Within HSE06, a defect pair of a vacant In site and substitutional Ga on the In site in bixbyite diindium trioxide [Ia-3, cubic] (in its lowest form at each charge) (remark: the supercell may bias an open shell's anisotropy; a charge isn't stable at this strain; not checked against measurements) is found to have a (0/-1) charge transition level above the VBM at +1.5% hydrostatic volume change of 2.220 eV. Mg on In's site next to P on In's site in zinc-blende InP [F-43m] (in its lowest form at each charge) was studied in HSE06 (remark: a charge isn't stable at this strain), where its (0/-1) charge transition level above the VBM at +1.5% hydrostatic volume change equals 1.296 eV and its (0/-1) transition level above the valence band maximum under +2% biaxial (001) in-plane strain, for the lowest-energy orientation equals 1.186 eV.